| formula | symmetry | case | method | remark | result |
|---|---|---|---|---|---|
| amorphous SiO2 with 4.1 OH per nm² | - | reaction O-H* + RuCp2 → O-Ru(C5H5)* + CpH (RuCp2 = bis(cyclopentadienyl)ruthenium) at a full inhibitor layer of (dimethylamino)trimethylsilane (bound by SiMe3(NMe2) + H* → SiC3H9* + C2H7N; 2.8 per nm²), less one molecule per cell,, 1.45 nm² cell, gas at 10 Pa | transition-state theory on HSE06-D3(BJ)//r²SCAN+rVV10 | not checked against measurements; one patch of a glass that a learned potential made; the slab has a lower form; with estimated vibrations | log10 of the net rate per site in s⁻¹, ignoring competing reactions (150 °C) -22.4; log10 of the net rate per site in s⁻¹, ignoring competing reactions (250 °C) -18.2; log10 of the net rate per site in s⁻¹, ignoring competing reactions (350 °C) -15.4 |
| monoclinic arsenic triselenide | - | Mg on the As site (Mg_As), 4e Wyckoff site, 3 Se neighbours, mean distance 2.42 Å | DFT-HSE06 | a charge may not be stable; not checked against measurements | highest stable charge 3 e |
| bare Ru(0001) | - | C atom (bonded to 3 H and N; one of 8 alike) of intact adsorbed Ti(NMe2)4, coverage 0.99 per nm² | RPBE ΔSCF on r²SCAN+rVV10 geometries | its lab check passed, but had no case like this | core-level C 1s binding energy (from the Fermi level, calibrated to one measured line) 285.36 eV |
| InGaZnO₄ (amorphous) | - | Zn atom (bonded to 5 O; 3.72 Å from the defect) at an O vacancy holding one H (charge -1; as H on metal; the missing O was bonded to 2 In and 1 Zn; nearest metals In at 2.0 Å, In at 2.1 Å, Zn at 2.4 Å, Ga at 2.8 Å and Ga at 2.9 Å) | HSE06 on r²SCAN geometries | such values missed their lab check; a learned potential made the glass; metals trap two of the electrons, and in HSE06 such forms are almost never as stable as charge +1 | quadrupole coupling C_Q of ⁶⁷Zn 20.9 MHz |
| amorphous multicomponent oxide with In, Ga and Zn cations in a mole ratio of 3:2:1 | - | O atom (neighbours Zn at 2.03 Å (which has 5 O), In at 2.13 Å (5 O), In at 2.17 Å (5 O), In at 2.19 Å (4 O); 2.76 Å from the defect) at an O vacancy (charge +1; the missing O was bonded to 3 In and 1 Ga; nearest metals In at 1.9 Å, In at 2.3 Å, In at 2.5 Å, Ga at 2.8 Å and In at 3.8 Å) | LAK on r²SCAN geometries | not checked against measurements; a learned potential made the glass; it may ionize in a larger cell; this form is never the stable one in HSE06 | isotropic ¹⁷O hyperfine coupling -108 MHz; principal ¹⁷O hyperfine value (smallest in size) -95.0 MHz; principal ¹⁷O hyperfine value (middle in size) -96.0 MHz; principal ¹⁷O hyperfine value (largest in size) -133 MHz |
| amorphous ternary oxide containing indium and gallium in a mole ratio of 1 to 5 | - | O atom (bonded to 3 Ga; 3.38 Å from the defect) at an O vacancy (charge +2; the missing O was bonded to 1 In and 2 Ga; nearest metals Ga at 2.0 Å, In at 2.4 Å, Ga at 2.5 Å, Ga at 3.4 Å and Ga at 3.7 Å) | DFT-r2SCAN | such values missed their lab check; a learned potential made the glass; the structure isn't a minimum in HSE06; includes a lasting rearrangement of the glass | quadrupole coupling C_Q of ¹⁷O 5.79 MHz; field-gradient asymmetry η 0.15 |
| CH2NC adsorbed on Ni(111) | - | - | optB88-vdW//rev-vdW-DF2 | the same calculation in rev-vdW-DF2 missed its lab check | formation energy (against CH4(g), NH3(g) and H2(g)) 3.07 eV |
| bare Mo(110) surface | - | GaCl3 adsorbed on a full inhibitor layer of butanethiol (bound by BuSH → C4H9S* + ½ H2; 5.9 per nm²), less one molecule per cell,, 1.54 nm² of surface per supercell | rev-vdW-DF2//r²SCAN+rVV10 | not checked against measurements | molecular adsorption energy (negative if bound) -0.36 eV |
| the gas-phase dissociation MoMeF3⁺ → MoMeF2⁺ + F | - | - | ωB97M-V//ωB97X-D3(BJ) | not checked against measurements | dissociation energy at 0 K 4.74 eV |
| thermal ALD process for MoSi₂ with MoI₄ as the first precursor and Si₃H₈ as the second reactant on Si-terminated tetragonal MoSi₂(112) | - | doses: 10 Pa for 2 s then 100 Pa for 10 s, with 5 s purges | a mean-field microkinetic model on rev-vdW-DF2 (worse than guessing on published processes) | this model missed its lab check; growth from the precursor alone may be false; some by-products' volatility is assumed; saturation is unsure, as dense layers rebuild the surface; no growth of MoSi2, with solid MoI2 favoured; that may be false, as this functional puts deposition too far uphill; not yet steady | net Mo growth per cycle (100 °C) 0.020 atoms/nm²; net Si growth per cycle (100 °C) -0.0050 atoms/nm² |
| Cl diffusion into the Al-terminated θ-CuAl₂(001) surface | - | 1.4 Cl/nm², most stable site at depth ≤ 2.15 Å → most stable site at 2.15–4.3 Å depth | RPBE on rescaled rev-vdW-DF2 geometries | not checked against measurements | overall barrier (without zero-point energy) 0.64 eV |
| tetragonal Ag₂CaGe₂ | I4/mmm | geometry optimized at the r²SCAN level | DFT-r2SCAN | - | ballistic conductance per area (across the (001) plane) 0.558 ×10¹⁵ S/m²; ballistic conductance per area (across the (100) plane) 0.422 ×10¹⁵ S/m²; ballistic conductance per area (across the (110) plane) 0.441 ×10¹⁵ S/m²; ballistic conductance per area (across the (101) plane) 0.450 ×10¹⁵ S/m²; ballistic conductance per area (across the (111) plane) 0.446 ×10¹⁵ S/m² |
| monoclinic tungsten trioxide | P2₁/c | Mo on the W site (Mo_W) | DFT-r2SCAN | this charge state isn't settled | Bader charge of the Mo atom (defect charge +2) 2.88 e; Bader charge of the Mo atom (defect charge 0) 2.92 e; Bader charge of the Mo atom (defect charge -2) 2.83 e |
| amorphous ternary oxide containing gallium and zinc in a mole ratio of 1 to 5 | - | Ga atom (bonded to 4 O; 4.00 Å from the defect) at an O vacancy holding one H (charge +1; as H on metal; the missing O was bonded to 1 Ga and 2 Zn; nearest metals Ga at 1.9 Å, Zn at 2.0 Å, Zn at 2.6 Å, Zn at 2.8 Å and Zn at 2.9 Å) | DFT-r2SCAN | such values missed their lab check; a learned potential made the glass; includes a lasting rearrangement of the glass | quadrupole coupling C_Q of ⁷¹Ga -19.2 MHz; field-gradient asymmetry η 0.07 |
| gas-phase dissociation GaH3(NHMe2) → GaH2(NHMe2) + H | - | - | CCSD(T)//ωB97X-D3(BJ) | not checked against measurements | bond dissociation energy at 0 K 3.58 eV |
| the reaction Ni(CO)4* → Ni(CO)3* + CO* on Al/Ni-terminated NiAl(110) precovered with 22.4 Ni per nm² | - | 0.94 nm² cell | optB88-vdW//rev-vdW-DF2 | the same calculation in rev-vdW-DF2 missed its lab check on clean surfaces' barriers | energy of the transition state relative to the gas-phase reactant -2.27 eV |